monoclinic YGa3N4 (Pm); HSE06@PBE; calculated smallest valence-to-conduction band gap at the same k-point 2.538 eV
HfSSe, two-dimensional structure, biaxially strained in plane by +1.6%; GGA-PBE; calculated smallest valence-to-conduction band gap at the same k-point 1.741 eV
cubic HgSO4 (F-43m); r2SCANh; calculated smallest valence-to-conduction band gap at the same k-point 3.169 eV
InScN2 (P3m1), on the lattice of InAlN2; GW (G₀W₀@LDA); calculated smallest valence-to-conduction band gap at the same k-point 2.893 eV
MgSiO3 ilmenite; HSE06+D3(BJ)-ATM; calculated smallest valence-to-conduction band gap at the same k-point 8.117 eV [measured: MgSiO3 (enstatite, Pbca): band gap 8.8 eV (300 K, normal-incidence specular reflectance)]
Li2TaNbO6 (Amm2), +1.5% biaxial strain in the (100) plane; GW (G₀W₀@PBEsol); calculated smallest valence-to-conduction band gap at the same k-point 5.779 eV
orthorhombic Hf2ZrTiO8 (Pmm2); GGA-PBEsol; calculated smallest valence-to-conduction band gap at the same k-point 2.335 eV
rhombohedral Ga7PAs6 (R3m), -3.6% (0001) biaxial strain, out-of-plane dimension fixed; GGA-PBE; calculated smallest valence-to-conduction band gap at the same k-point 0.671 eV